{"compound": "ordered W0.5Mo0.5S2", "system": "two-dimensional crystal, biaxial in-plane strain ε = +1.5%", "method": "Stillinger-Weber (force field)", "strain energy [meV/atom]": 5.536, "average in-plane stress (tensile positive) [N/m]": 2.019}
{"compound": "N2NbTi", "space_group": "P4/mmm, No. 123", "system": "uniaxial strain ε = +2% along [100]", "method": "DFT-r2SCAN", "remark": "doubtful", "strain energy [meV/atom]": 3.534}
{"compound": "CaCo2O4", "space_group": "Pnma, No. 62", "system": "uniaxial strain ε = -1% along [100]", "method": "DFT-PBEsol", "strain energy [meV/atom]": 0.913, "uniaxial stress σ (positive in tension) [GPa]": -2.892}
{"compound": "WMoN2", "space_group": "Imm2", "system": "+1% uniaxial strain along [100]", "method": "DFT-r2SCAN", "strain energy [meV/atom]": 1.617, "uniaxial stress σ (positive in tension) [GPa]": 5.005}
{"compound": "Fe2MnNi9", "space_group": "P-3m1, No. 164", "system": "+3% axial strain along [11-20] at fixed cross-section", "method": "MEAM (force field)", "strain energy [meV/atom]": 8.660, "uniaxial stress σ (positive in tension) [GPa]": 7.821}
{"compound": "51R-SiC", "space_group": "R3m", "system": "+0.5% biaxial strain in the (0001) plane", "method": "MACE-MPA-0 (machine-learned potential)", "strain energy [meV/atom]": 0.942, "half-trace of the in-plane stress tensor (compression negative) [GPa]": 2.834}
{"compound": "CrMoN2", "space_group": "P-3m1, No. 164", "system": "-3% biaxial strain in (10-10), no Poisson relaxation", "method": "SevenNet-l3i5 (machine-learned potential)", "strain energy [meV/atom]": 40.55, "half-trace of the in-plane stress tensor (compression negative) [GPa]": -24.26}
{"compound": "NaH (sodium hydride)", "space_group": "Fm-3m, No. 225", "system": "uniaxial strain ε = -2.4% along [001]", "method": "DFT (LDA)", "strain energy [meV/atom]": 1.306, "uniaxial stress σ (positive in tension) [GPa]": -1.399}